Computed values

LAK predicts that Hf1 N2 W1 (P$\bar{6}$, No. 174) (remark: doubtful: it includes the strain energy of another functional's geometry) has a formation energy of -1.06 eV/atom.
PBEsol gives YNi2B2C (I4/mmm) a formation energy of -0.56 eV/atom.